r2SCAN run on HfTiSi2O8 in Cm, neutral O vacancy (site 2 of 8), 36-atom cell (remark: doubtful: the result may have an error that comes from the set-up or the analysis) finished: mean outward shift of the defect site's first shell of neighbours = 0.093 Å
PET-OMAD-S (machine-learned potential) run on Mo₄W₅Ir₃Pt₃Al₉ in #1 finished: volume = 15 Å³/atom
GW (G₀W₀@r2SCAN) run on AgBC₄N₄ in #215 finished: median energy of the optical transitions = 11.44 eV
r2SCAN+D3(BJ)-ATM run on CaLa2RuO6 in P21/c, Ag substituting for Ca, 1 in 4 finished: net spin moment of the cell = 9 μB, largest spin moment on one atom = 1.488 μB
PBEsol run on LiIn2BiS2 in I-4m2 finished: density of states within about 0.4 eV of the Fermi level = 0.129 states/eV per atom, shear modulus (Hill average) = 12.93 GPa, Young's modulus (Hill average) = 34.47 GPa, elastic constant C11 = 69.08 GPa, elastic constant C12 = 29.80 GPa, elastic constant C13 = 30.72 GPa
v2-sregTM run on Mg2Pt3Al in Cmmm, (010) surface, 18.5 Å film finished: density of states within about 0.2 eV of the Fermi level = 0.324 states/eV per atom
PET-OMat-S (machine-learned potential) run on ZrTi₄VN₆ in #1, neutral vanadium antisite on the Ti site (site 4 of 4), supercell size: 36 atoms, reference: pure elements finished: defect formation energy = 1.4 eV
MS-PBEl run on Al₂GeTe in #122 (remark: doubtful: it includes the strain energy of another functional's geometry) finished: energy of formation = -0.2 eV/atom
AM05 run on FePd₃ in #12 finished: density of states within about 0.4 eV of the Fermi level = 0.895 states/eV per atom, spin polarisation near the Fermi level = -38.40 %, largest spin moment on one atom = 3.327 μB; vs experimental value: FePd3 (phase not stated): ordered moment = 3 μB (for Fe)
PBEsol run on Ta2MoCo8Ni in P3m1 finished: lattice constant a = 4.630 Å, lattice constant c = 7.531 Å
r2SCAN+rVV10 run on cubic TiAl₃ (remark: doubtful: it includes the strain energy of another functional's geometry) finished: energy of formation = -0.4 eV/atom; vs experimental value: TiAl3 (I4/mmm): formation enthalpy = -34 kcal/mol
WC run on CdO in #225 (remark: doubtful: the average over energy may be far from the value at the Fermi level itself, and can even change the other way) finished: density of states within about 0.4 eV of the Fermi level = 0.292 states/eV per atom
mBEEF run on Cs₈S₂TeSe in #12 finished: energy of formation = -1.2 eV/atom
PET-MAD-S 1.6 (machine-learned potential) run on Pd7Sn8 in P2/m finished: volume = 20 Å³/atom
HSE06 run on Cd₆ZnS₂Se₅ in #160, V_Cd⁰ (site 5 of 6), supercell of 42 atoms finished: calculated widest gap near the Fermi level = 1.403 eV, calculated gap between filled and empty levels = 0.000 eV
HSE06 run on Fe5Si3 in P63/mcm, V substituting for Fe (8-fold site), 1 in 20 (remark: doubtful: it includes the strain energy of another functional's geometry) finished: substitution energy = -0.1 eV
PET-OMat-S (machine-learned potential) run on Ba2AuAs in Fm-3m finished: bulk modulus = 34 GPa
PBEsol run on Sm₂OS₂ in #14, (010)-oriented surface, thickness t = 3.5 Å finished: surface energy = 0.7 J/m2
PBEsol run on Pb₄SnS₅ in #12, (110)-oriented surface, thickness t = 7.8 Å finished: surface energy = 0.4 J/m2
LDA run on K₂CdSnS₄ in #82, (100)-oriented surface, thickness t = 14.5 Å (remark: doubtful: it includes the strain energy of another functional's geometry) finished: surface energy = 0.3 J/m2
r2SCAN+SOC run on MgNb₂S₄ in #58 finished: calculated band gap = 0.6 eV
MACE-MPA-0 (machine-learned potential) run on FePd9Ag2 in P4/mmm, Au substituting for Ag, 1 in 4 finished: substitution energy = -0.2 eV
HSE12s run on Hf₃CuZn₈ in #8 finished: density of states within about 0.4 eV of the Fermi level = 0.502 states/eV per atom
optB86b-vdW run on Sc₃Ru₂Co in #12, Mo_Ru, 1 in every 8 substituted (remark: doubtful: it includes the strain energy of another functional's geometry) finished: substitution energy = 2.1 eV
HSE06 run on ZnAl5S8 in I-4m2, neutral Al vacancy (4-fold site), 28-atom cell finished: density of states within about 0.4 eV of the Fermi level = 0.158 states/eV per atom
r2SCAN run on YSc₃In₂N₆ in #5, V_Sc⁰ (site 3 of 3), supercell of 36 atoms finished: calculated widest gap near the Fermi level = 1.770 eV, calculated gap between filled and empty levels = 0.000 eV
r2SCAN run on L12 TiCo₃, As_Co, 1 in every 24 substituted (remark: doubtful: the cells may differ in a second way, such as a distortion that only some of them made, so their differences needn't come from the stated change) finished: density of states within about 0.4 eV of the Fermi level = 0.676 states/eV per atom, spin polarisation near the Fermi level = -74.65 %, net spin moment of the cell = 17.49 μB, largest spin moment on one atom = 1.816 μB
PBEsol run on Fr2PtH2 in I4/mmm, (100) surface, 6.6 Å film finished: work function = 2.5 eV
optPBE-vdW run on Y₅Ni₂As in #69, Asᵢ⁰, supercell of 32 atoms finished: density of states within about 0.4 eV of the Fermi level = 0.908 states/eV per atom
HSE06 run on Cs₂PtH₄ in #136, (100)-oriented surface, thickness t = 12.2 Å finished: calculated smallest direct gap = 3.965 eV
MACE-MPA-0 (machine-learned potential) run on ZnCdHg₂Te₄ in #111 finished: bulk modulus = 37 GPa
HLE16 run on Si in #11, (010)-oriented surface, 5.8 Å layer with hydrogen surface passivation finished: electron affinity = 3.7 eV